DFT results

HSE06 run on MgSc₄Se₈Y (space group R3m), neutral Se vacancy defect (next to 4 Sc), 28-atom simulation cell, with respect to the elemental phases (remark: doubtful: it includes the strain energy of another functional's geometry) finished: defect formation energy = 4.77 eV
HSE06 run on NTiZr (space group C2/m), neutral N vacancy defect, 36-atom simulation cell, with respect to the elemental phases (remark: doubtful: it includes the strain energy of another functional's geometry) finished: defect formation energy = 4.26 eV
r2SCAN run on Cd₂SSe (space group I-42d), neutral Se antisite on the S site, 40-atom simulation cell, with respect to the elemental phases finished: defect formation energy = 0.14 eV
HSE06 run on O₁₂Sr₄TaTi₃ (space group Im-3m), neutral Ti vacancy defect, 40-atom simulation cell, with respect to the elemental phases (remark: doubtful: it includes the strain energy of another functional's geometry) finished: defect formation energy = 11.66 eV
r2SCAN run on O₆Pb₂TiZr (space group P4mm), neutral Li interstitial, 30-atom simulation cell, with respect to the elemental phases finished: defect formation energy = -0.20 eV
PBEsol run on Co₄Mn₃Ni₅ (space group Amm2), neutral Mn vacancy defect (next to 6 Co and 6 Ni), 24-atom simulation cell, with respect to the elemental phases finished: defect formation energy = 2.34 eV
optPBE-vdW run on YbBi2O4Cl (space group P4/mmm), neutral Yb vacancy, 32-atom cell, from the pure elements finished: defect formation energy = 11.46 eV
HSE06 run on Ni₃Ta (space group P6₃/mmc), neutral Ta vacancy defect, 24-atom cell, Ni-rich growth conditions (remark: doubtful: it includes the strain energy of another functional's geometry) finished: defect formation energy = 1.68 eV
LDA run on Ni₂Pd₉Te (space group P4/mmm), neutral Te antisite on the Pd site (site 4 of 4), 24-atom simulation cell, with respect to the elemental phases (remark: doubtful: it includes the strain energy of another functional's geometry) finished: defect formation energy = -0.83 eV
PBEsol run on Ba2Sr7 (space group P-31m), neutral Ba vacancy, 27-atom cell, Sr-rich (remark: doubtful) finished: defect formation energy = 1.02 eV
r2SCAN run on Cs₂O₁₃V₅ (space group I4mm), neutral Ne interstitial, 40-atom simulation cell, with respect to the elemental phases finished: defect formation energy = -0.04 eV
r2SCAN+SOC run on Ge₆HfTiW (space group P2), neutral Ti antisite on the W site, 36-atom simulation cell, with respect to the elemental phases (remark: doubtful: it includes the strain energy of another functional's geometry) finished: defect formation energy = -1.65 eV
PBEsol run on Fe₄HfMg (space group F-43m), neutral Hf antisite on the Mg site, 24-atom simulation cell, with respect to the elemental phases finished: defect formation energy = -1.16 eV
LDA run on Li₂O₄S (space group Cmcm), neutral S vacancy defect, 42-atom simulation cell, with respect to the elemental phases (remark: doubtful: it includes the strain energy of another functional's geometry) finished: defect formation energy = 8.60 eV
PBEsol run on GaIn₄Mg₅ (space group P4/mmm), neutral Mg vacancy defect (site 3 of 3), 40-atom simulation cell, with respect to the elemental phases finished: defect formation energy = 0.71 eV
HSE06 run on NbPdTi₂ (space group P4/mmm), neutral Nb vacancy defect, 32-atom simulation cell, with respect to the elemental phases (remark: doubtful: it includes the strain energy of another functional's geometry) finished: defect formation energy = 2.84 eV
r2SCAN run on Ag₃Ca₄Mg (space group P4/mmm), neutral Ag vacancy defect (site 3 of 3), 32-atom simulation cell, with respect to the elemental phases finished: defect formation energy = 0.66 eV
SevenNet-0 (machine-learned potential) run on scheelite-type LuO₄P, neutral Lu vacancy defect, 24-atom simulation cell, with respect to the elemental phases finished: defect formation energy = 13.78 eV
PBEsol run on Ag₆SrZn₆ (space group C2/m), neutral Zn vacancy defect (site 1 of 2), 26-atom simulation cell, with respect to the elemental phases finished: defect formation energy = 0.93 eV
MS-B86bl run on AlAs₂In₃Sb₂ (space group Fmm2), neutral In vacancy defect (site 2 of 2), 32-atom simulation cell, with respect to the elemental phases (remark: doubtful: it includes the strain energy of another functional's geometry) finished: defect formation energy = 2.51 eV
r2SCAN run on F₆Li₂Pb (space group R3), neutral native Li interstitial, 36-atom simulation cell, with respect to the elemental phases finished: defect formation energy = -3.95 eV
HSE06 run on NbO₈Ti₃ (space group Cm), neutral O vacancy defect (site 3 of 8), 36-atom simulation cell, with respect to the elemental phases (remark: doubtful: it includes the strain energy of another functional's geometry) finished: defect formation energy = 5.40 eV
GAM run on Ba₂InO₆Os (space group Fm-3m), neutral Ba antisite on the In site, 40-atom simulation cell, with respect to the elemental phases (remark: not the ground state; doubtful: it includes the strain energy of another functional's geometry) finished: defect formation energy = 1.27 eV
r2SCAN run on Al₃CuTi₂ (space group P3m1), neutral Ti vacancy defect (next to 6 Al and 6 Ti), 24-atom simulation cell, with respect to the elemental phases finished: defect formation energy = 2.27 eV
MS-B86bl run on AlCuIrMg (space group F-43m), neutral Ir antisite on the Cu site, 32-atom simulation cell, with respect to the elemental phases (remark: doubtful: it includes the strain energy of another functional's geometry) finished: defect formation energy = -0.93 eV
r2SCAN+D3(BJ) run on Ga₇InSe₆Te₂ (space group P1), neutral Se vacancy defect (site 5 of 6), 32-atom simulation cell, with respect to the elemental phases (remark: doubtful: it includes the strain energy of another functional's geometry) finished: defect formation energy = 3.43 eV
N12 run on TaNb2P3 (space group Cm), neutral P interstitial, 48-atom cell, from the pure elements (remark: doubtful: it includes the strain energy of another functional's geometry) finished: defect formation energy = 2.13 eV
MACE-MPA-0 (machine-learned potential) run on Al₃GePd₃Pt (space group R3), neutral O interstitial, 32-atom simulation cell, with respect to the elemental phases finished: defect formation energy = -0.95 eV
rev-vdW-DF2 run on Mg₇YZn₅ (space group Cm), neutral Mg vacancy defect (next to 6 Mg, 2 Y and 4 Zn), 26-atom simulation cell, with respect to the elemental phases (remark: doubtful: it includes the strain energy of another functional's geometry) finished: defect formation energy = 0.59 eV
PBEsol run on AuHgKS₂ (space group P-1), neutral S vacancy defect (site 1 of 2), 30-atom simulation cell, with respect to the elemental phases finished: defect formation energy = 1.38 eV
PBEsol run on Al₇Ti (space group Fm-3m), neutral Al vacancy defect (next to 10 Al and 2 Ti), 32-atom cell, Ti-rich growth conditions finished: defect formation energy = 0.81 eV
PBEsol run on C₅Hf₅NTi (space group P2/m), neutral native C interstitial, 24-atom simulation cell, with respect to the elemental phases finished: defect formation energy = 3.89 eV